Computed values

rVV10 predicts that C16H8N2 (space group P-1) has a harmonic average of the effective mass of holes over crystal directions of 2.945 mₑ.
rMS-RPBEl predicts that cubic Ti7InN2 (space group Fm-3m) has a heat of formation of -0.78 eV atom⁻¹.
HSE03 predicts that hexagonal Zr4SnC2Se (space group P-6m2) (-1.5% isotropic strain within the (0001) plane) has a theoretical bandgap of 0.00 eV.
DFT-PBEsol predicts that Co2Ru4Ni6Cu3 (space group C2/m) (-2.25% uniaxial strain along [010], other dimensions held) has a total magnetic moment per atom of 0.21 μ_B/atom.
TASK predicts that monoclinic Zn3SeTe2 (space group Cc) has an effective mass of electrons of 0.15 mₑ.
DFT (LDA) predicts that orthorhombic PbSnS2 (space group Amm2) has an atomic volume of 23.3 Å³ per atom.
DFT (LDA) gives monoclinic Y3AsS3 (space group Cm) (in the In3AsS3 lattice) a theoretical minimum vertical band gap of 1.500 eV.
rVV10 gives WTiTe4 (space group Cm) a heat of formation of -0.22 eV atom⁻¹.
mBEEF gives hexagonal Mn2Ge (space group P6_3/mmc) (uniaxially strained by -3% along [0001], zero transverse strain) an average DOS within approximately ±0.2 eV of the Fermi level of 0.492 states/eV per atom, a spin polarisation in the vicinity of the Fermi level of -12.72 % and a maximum atom-resolved spin moment of 3.321 Bohr magnetons.
OFR2 predicts that Ta2Mo5 (space group C2/m) has an atomic volume of 16.0 Å³ per atom.
DFT (LDA) gives monoclinic CsRbOsO4 (space group C2) an effective mass of electrons of 2.55 mₑ.
DFT-r2SCAN gives orthorhombic aluminum antimonate (space group Cmcm) a heat of formation of -2.09 eV atom⁻¹.